Calculated properties

[r²SCAN+rVV10] Sb4(P2Se6)3(001) (P2_1/c), terminated by Se over Se, from the bulk band edges: ionization energy = 5.82 eV
[DFT (r2SCAN)] AgHg2BS4 (Pmn21), (110) surface, ending in BS over S, from the bulk band edges: ionization energy = 5.97 eV
[DFT (r2SCAN)] TiFeRhAl (F-43m), (100) surface, ending in half a plane of FeRh over TiAl, from the bulk band edges: ionization energy = 3.64 eV
[hybrid DFT (HSE06)] C10H15CaNO9P2(010) (P-1), terminated by H over O, 3 H, H2O2, H, C2H and CaC4HO4, from the bulk band edges: ionization energy = 7.48 eV
[r²SCAN+U] sodium iron carbonate phosphate (Na3Fe(CO3)(PO4)) (P2_1/m), (001) surface plane, terminated by NaO over C and O, from the bulk band edges: ionization energy = 3.31 eV
[hybrid DFT (HSE06)] CaSn2F6(001) (P-1), terminated by F over Sn, from the bulk band edges: ionization energy = 6.11 eV
[DFT (r2SCAN)] LaEr3S6(001) (P2_1/m), terminated by S over ErS, from the bulk band edges (remark: 4f levels left out): ionization energy = 5.31 eV
[hybrid DFT (HSE06)] SrRh2O4(001) (Pmmn), terminated by half a plane of O over half a plane of Rh, Sr, half a plane of O and 4 O, from the bulk band edges: ionization energy = 6.69 eV
[DFT (r2SCAN)] ZnIr2S4(110) (Fd-3m), terminated by S over Ir, from the bulk band edges: ionization energy = 5.93 eV
[r²SCAN+rVV10] BiPS4 (Ibca), (112) surface, ending in 2 S over half a plane of S and 2 S, from the bulk band edges: ionization energy = 6.50 eV
[hybrid DFT (HSE06)] PdSi3P4(110) (I-42m), terminated by PdSiP2 over Si2P2, from the bulk band edges: ionization energy = 5.89 eV
[r²SCAN+rVV10] BaCaAs2(10-11) (P-6m2), terminated by half a plane of As over Ba, from the bulk band edges: ionization energy = 3.63 eV
[DFT (r2SCAN)] NaPTeO5(100) (P-1), terminated by TeO2 over O, from the bulk band edges: ionization energy = 6.46 eV
[r²SCAN+rVV10] potassium pentachlorooxomolybdate(V) (K2MoOCl5) (Pnma), (100) surface plane, terminated by half a plane of O2Cl2 over Mo, 2 Cl, 2 K, Cl, 2 Cl, Cl, 2 K, 2 Cl, Mo and O2Cl2, from the bulk band edges: ionization energy = 6.55 eV
[hybrid DFT (HSE06)] c-trizirconium tetranitride(100) (I-43d), terminated by half a plane of Zr over 2 N, from the bulk band edges: ionization energy = 3.73 eV
[DFT (r2SCAN)] SrCaYBiO6(100) (P-1), terminated by O over O and O, from the bulk band edges: ionization energy = 6.14 eV
[DFT (r2SCAN)] NiCoCr4S8(100) (F-43m), terminated by Cr2S4 over Co, Cr2S4 and Ni, from the bulk band edges: ionization energy = 6.01 eV
[hybrid DFT (HSE06)] Mg4TeSe3(10-116) (R3m), terminated by Mg4TeSe3 over Mg4TeSe3, from the bulk band edges: ionization energy = 5.76 eV
[hybrid DFT (HSE06)] WZ indium monoarsenide(11-20), terminated by InAs over InAs, from the bulk band edges: ionization energy = 5.11 eV; vs experiment: InAs (F-43m): ionisation energy = 5.3 eV (photoemission threshold)
[hybrid DFT (HSE06)] CaMn2P2(0001) (P-3m1), terminated by half a plane of Ca over P, from the bulk band edges (remark: The ionisation energy lies outside the usual range, so it may be wrong): ionization energy = 1.86 eV
[hybrid DFT (HSE06)] CuZnV2O7(001) (C2), terminated by Cu over O, from the bulk band edges: ionization energy = 8.06 eV
[hybrid DFT (HSE06)] pre-perovskite PbTiO3 (I4/m), (001) surface, ending in PbTiO3 over PbTiO3, from the bulk band edges: ionization energy = 6.25 eV; vs experiment: PbTiO3 (P4mm): ionisation energy = 6.9 eV (valence band maximum relative to vacuum)
[DFT (r2SCAN)] Ba6SnNb4O18(10-17) (R-3m), terminated by half a plane of O over NbO2, 2 O and Nb, from the bulk band edges: ionization energy = 5.67 eV
[hybrid DFT (HSE06)] Sr2CrN3(010) (P-1), terminated by Sr over N, from the bulk band edges (remark: The ionisation energy lies outside the usual range, so it may be wrong): ionization energy = 1.80 eV